Calculated properties

1. CrScO4 (I41/amd): PBEsol+DMFT largest long-lived d-shell local moment in the paramagnetic state 0.977 μB, maximum short-time (τ = 0) d-shell moment 1.831 μB
2. Nb2Mn3Ge (P63/mmc), Bi substituting for Ge, 25% Bi: PBEsol+DMFT largest long-lived d-shell local moment in the paramagnetic state 1.233 μB, maximum short-time (τ = 0) d-shell moment 2.300 μB
3. Zr6FeGa2 (P-62m): PBEsol+DMFT largest long-lived d-shell local moment in the paramagnetic state 0.187 μB, maximum short-time (τ = 0) d-shell moment 1.762 μB, m*/m_band 1.043
4. TiCoNi2Si2 (P21/m), neutral Ni vacancy (4-fold site), 24-atom cell: PBEsol+DMFT largest long-lived d-shell local moment in the paramagnetic state 0.204 μB, maximum short-time (τ = 0) d-shell moment 1.629 μB
5. MgTiZn2 (Fm-3m), (110) surface, 4.5 Å film: PBEsol+DMFT largest long-lived d-shell local moment in the paramagnetic state 0.770 μB, maximum short-time (τ = 0) d-shell moment 1.979 μB, m*/m_band 1.438
6. NiMnSrGe2 (I-4m2), neutral vacancy on the manganese sublattice, 25-atom cell: PBEsol+DMFT largest long-lived d-shell local moment in the paramagnetic state 2.831 μB, maximum short-time (τ = 0) d-shell moment 3.188 μB
7. MnAlB (C2/m), (010) surface, 8.7 Å film: PBEsol+DMFT largest long-lived d-shell local moment in the paramagnetic state 2.478 μB, maximum short-time (τ = 0) d-shell moment 2.918 μB
8. Au4VSc (P4/mmm), neutral gold on the scandium site, 24-atom cell: PBEsol+DMFT largest long-lived d-shell local moment in the paramagnetic state 2.615 μB, maximum short-time (τ = 0) d-shell moment 2.995 μB
9. Ti3AuH3 (Pm-3n), neutral C interstitial, 28-atom cell: PBEsol+DMFT largest long-lived d-shell local moment in the paramagnetic state 0.286 μB, maximum short-time (τ = 0) d-shell moment 1.656 μB
10. Pt2CoFe2Mn (P4mm): PBEsol+DMFT largest long-lived d-shell local moment in the paramagnetic state 2.430 μB, maximum short-time (τ = 0) d-shell moment 2.731 μB
11. CuFeHf2 (Fm-3m): PBEsol+DMFT largest long-lived d-shell local moment in the paramagnetic state 0.433 μB, maximum short-time (τ = 0) d-shell moment 1.758 μB, m*/m_band 1.344
12. PdHf6Sb (Pm-3): PBEsol+DMFT largest long-lived d-shell local moment in the paramagnetic state 0.000 μB, maximum short-time (τ = 0) d-shell moment 0.858 μB, m*/m_band 1.001
13. Al4Co3FeMn4 (I4mm): PBEsol+DMFT largest long-lived d-shell local moment in the paramagnetic state 1.784 μB, maximum short-time (τ = 0) d-shell moment 2.269 μB
14. (1 1 0) PdMn2Hf3 surface (P4/mmm), 4.5 Å film: PBEsol+DMFT largest long-lived d-shell local moment in the paramagnetic state 1.956 μB, maximum short-time (τ = 0) d-shell moment 2.686 μB, m*/m_band 2.829
15. cubic indium nitride, substitutional nickel impurity at the indium site, 6.25% Ni: PBEsol+DMFT largest long-lived d-shell local moment in the paramagnetic state 2.574 μB, maximum short-time (τ = 0) d-shell moment 2.645 μB
16. (1 0 0) ZnNiHf2N surface (P4/nmm), 6.8 Å film: PBEsol+DMFT largest long-lived d-shell local moment in the paramagnetic state 0.084 μB, maximum short-time (τ = 0) d-shell moment 1.025 μB, m*/m_band 1.088
17. 1T-vanadium diselenide: PBEsol+DMFT largest long-lived d-shell local moment in the paramagnetic state 0.614 μB, maximum short-time (τ = 0) d-shell moment 1.928 μB
18. FeMn2V3 (P4/mmm), substitutional chromium impurity at the manganese site, 1 in 8: PBEsol+DMFT largest long-lived d-shell local moment in the paramagnetic state 0.814 μB, maximum short-time (τ = 0) d-shell moment 2.014 μB
19. CrZr7N8 (R-3m): PBEsol+DMFT largest long-lived d-shell local moment in the paramagnetic state 2.449 μB, maximum short-time (τ = 0) d-shell moment 2.776 μB
20. Fe3CrNb2 (R-3m), substitutional copper impurity at the chromium site, 1 in 4: PBEsol+DMFT largest long-lived d-shell local moment in the paramagnetic state 0.580 μB, maximum short-time (τ = 0) d-shell moment 1.989 μB
21. SrPdGa2 (R-3m), (11-20) surface, 4.3 Å film: PBEsol+DMFT largest long-lived d-shell local moment in the paramagnetic state 0.014 μB, maximum short-time (τ = 0) d-shell moment 0.631 μB, m*/m_band 1.004
22. (1 1 0) Ru2BaO8 surface (C2/m), 14.1 Å film: PBEsol+DMFT largest long-lived d-shell local moment in the paramagnetic state 0.618 μB, maximum short-time (τ = 0) d-shell moment 1.734 μB
23. (0 1 0) FeMnS3 surface (P21/m), 6.5 Å film: PBEsol+DMFT largest long-lived d-shell local moment in the paramagnetic state 1.452 μB, maximum short-time (τ = 0) d-shell moment 2.346 μB, m*/m_band 2.345
24. MnYGe (Pnma): PBEsol+DMFT largest long-lived d-shell local moment in the paramagnetic state 3.109 μB, maximum short-time (τ = 0) d-shell moment 3.362 μB
25. PdHF6 (C2/m): PBEsol+DMFT largest long-lived d-shell local moment in the paramagnetic state 0.589 μB, maximum short-time (τ = 0) d-shell moment 1.326 μB
26. Hf2ZrTiN4 (P4/mmm), C substituting for N (next to 4 Hf and 2 Zr), 1 in 16: PBEsol+DMFT largest long-lived d-shell local moment in the paramagnetic state 0.204 μB, maximum short-time (τ = 0) d-shell moment 1.473 μB
27. niobium monoxide (Pm-3m), substitutional indium impurity at the niobium site, 1 in 12: PBEsol+DMFT largest long-lived d-shell local moment in the paramagnetic state 0.104 μB, maximum short-time (τ = 0) d-shell moment 1.587 μB
28. Ca3NiAl3Si2 (P-62m), (10-10) surface, 17.7 Å film: PBEsol+DMFT largest long-lived d-shell local moment in the paramagnetic state 0.048 μB, maximum short-time (τ = 0) d-shell moment 0.961 μB, m*/m_band 1.032
29. perovskite yttrium scandate, substitutional iron impurity at the scandium site, 12.5% Fe: PBEsol+DMFT largest long-lived d-shell local moment in the paramagnetic state 4.699 μB, maximum short-time (τ = 0) d-shell moment 4.728 μB
30. (11-20) CrAuTe2 surface (R-3m), 3.9 Å film: PBEsol+DMFT largest long-lived d-shell local moment in the paramagnetic state 3.634 μB, maximum short-time (τ = 0) d-shell moment 3.842 μB
31. (1 1 0) ZnCuPd3 surface (Cmcm), 7.9 Å film: PBEsol+DMFT largest long-lived d-shell local moment in the paramagnetic state 0.011 μB, maximum short-time (τ = 0) d-shell moment 0.518 μB
32. (1 0 0) VTi2C3 surface (I4/mmm), 4.5 Å film: PBEsol+DMFT largest long-lived d-shell local moment in the paramagnetic state 0.120 μB, maximum short-time (τ = 0) d-shell moment 1.769 μB, m*/m_band 1.106